Relaxed structures from a DFT study of C on N's site next to Zn on Al's site in AlN (P63mc)

They can include metastable forms, forms that only their symmetry keeps from distorting, and reference structures, such as a clean host or a free molecule. Many lattices were held, and may come from another functional. Learned potentials proposed many of the starting structures, and made any amorphous part.

A supercell with the defect (79 Al, 1 C, 79 N and 1 Zn atoms, charge -1, net moment 1 μB), relaxed in HSE06:
160
Lattice="-12.4285 0 0 6.2142 -5.3817 9.9579 -1.5536 13.4542 0" pbc="T T T"
Al -12.429 1.795 0.004
Al -9.32 1.794 0.005
Al -6.216 1.795 0.002
Al -3.107 1.798 0
Al -10.874 4.473 0.011
Al -7.772 4.486 0.005
Al -4.661 4.485 0.002
Al -1.55 4.486 0.003
Al -12.438 7.182 0.01
Al -9.312 7.182 0.01
Al -6.216 7.171 0.003
Al -3.106 7.171 0.003
Al -10.875 9.862 0.002
Al -7.77 9.865 0.003
Al -1.551 9.866 0.003
Al -12.428 12.557 0.003
Al -9.321 12.555 0.002
N -10.874 -0.899 1.902
N -7.764 -0.902 1.901
N -4.656 -0.89 1.89
N -1.562 -0.898 1.889
N -9.309 1.77 1.9
N -6.214 1.793 1.902
N -3.109 1.797 1.9
N -0.011 1.77 1.9
N -10.874 4.356 1.872
N -7.766 4.481 1.904
N -4.661 4.481 1.903
N -1.555 4.482 1.903
N -9.214 7.238 1.871
N -6.197 7.173 1.898
N -3.125 7.174 1.898
N -0.106 7.239 1.871
N -10.874 9.868 1.902
N -7.755 9.886 1.899
N -4.662 9.869 1.891
N -1.566 9.887 1.899
Zn -10.875 6.277 2.428
Al -10.874 0.896 2.488
Al -7.763 0.888 2.491
Al -4.659 0.9 2.485
Al -1.561 0.89 2.485
Al -9.322 3.572 2.493
Al -6.217 3.588 2.493
Al -3.104 3.59 2.492
Al 0.001 3.572 2.493
Al -7.759 6.286 2.493
Al -4.661 6.278 2.491
Al -1.562 6.287 2.492
Al -9.308 8.976 2.492
Al -6.213 8.968 2.481
Al -3.108 8.97 2.481
Al -0.012 8.977 2.492
Al -10.874 11.656 2.49
Al -7.758 11.666 2.485
Al -4.663 11.659 2.48
Al -1.561 11.669 2.484
N -9.32 -1.795 4.391
N -6.202 -1.781 4.387
N -3.111 -1.792 4.384
N -0.01 -1.78 4.387
N -7.758 0.883 4.391
N -4.659 0.902 4.386
N -1.566 0.887 4.387
N 1.554 0.886 4.391
N -9.301 3.542 4.392
N -0.021 3.543 4.392
N -6.213 3.586 4.393
N -3.108 3.589 4.392
N -7.725 6.281 4.392
N -4.661 6.278 4.391
N -1.596 6.283 4.392
N -9.294 9.01 4.392
N -6.208 8.973 4.387
N -3.114 8.976 4.388
N -0.027 9.01 4.393
C 1.553 6.278 4.553
Al -7.764 -0.906 4.976
Al -4.657 -0.888 4.979
Al -1.562 -0.897 4.977
Al 1.553 -0.904 4.977
Al -9.313 1.771 4.979
Al -6.213 1.793 4.978
Al -3.108 1.797 4.978
Al -0.009 1.772 4.978
Al 1.554 4.416 4.979
Al -7.777 4.488 4.974
Al -4.661 4.486 4.976
Al -1.545 4.489 4.974
Al -9.265 7.208 4.979
Al -6.2 7.178 4.981
Al -3.122 7.179 4.98
Al -0.056 7.209 4.979
Al -7.753 9.883 4.977
Al -4.662 9.87 4.975
Al -1.568 9.884 4.978
Al 1.554 9.856 4.975
N -6.206 -3.582 6.879
N -3.108 -3.587 6.877
N -0.008 -3.58 6.882
N 3.107 -3.588 6.881
N -7.766 -0.903 6.875
N -4.658 -0.893 6.878
N -1.557 -0.899 6.875
N 1.552 -0.902 6.879
N -6.212 1.791 6.878
N -3.108 1.794 6.878
N -0.003 1.781 6.879
N 3.11 1.781 6.88
N -7.769 4.483 6.879
N -4.661 4.486 6.875
N -1.552 4.484 6.878
N 1.554 4.452 6.9
N -9.297 7.19 6.9
N -6.207 7.178 6.884
N -3.114 7.178 6.883
N -0.025 7.191 6.901
Al 1.553 6.277 7.417
Al -6.211 -1.792 7.468
Al -3.107 -1.794 7.468
Al -0.004 -1.79 7.471
Al 3.108 -1.795 7.467
Al -7.765 0.891 7.468
Al -4.66 0.899 7.48
Al -1.556 0.893 7.468
Al 1.554 0.893 7.469
Al -6.214 3.589 7.464
Al -3.107 3.59 7.464
Al -0.005 3.578 7.471
Al 3.112 3.578 7.471
Al -7.761 6.278 7.471
Al -4.661 6.278 7.472
Al -1.56 6.278 7.471
Al -6.213 8.971 7.471
Al -3.109 8.971 7.47
Al -0.004 8.978 7.471
Al 3.112 8.977 7.47
N 1.553 6.278 9.344
N -4.66 -4.484 9.371
N -1.553 -4.486 9.369
N 1.553 -4.477 9.372
N 4.659 -4.479 9.37
N -6.219 -1.797 9.36
N -3.101 -1.799 9.36
N -0.001 -1.792 9.371
N 3.107 -1.791 9.368
N -4.66 0.897 9.378
N -1.55 0.891 9.359
N 1.554 0.895 9.366
N 4.657 0.891 9.359
N -6.213 3.595 9.357
N -3.108 3.595 9.357
N -0.005 3.583 9.371
N 3.112 3.583 9.372
N -7.764 6.279 9.371
N -4.66 6.279 9.372
N -1.557 6.278 9.371
Al 1.553 4.486 9.943
Al 0.004 7.175 9.941
Al 3.102 7.174 9.942
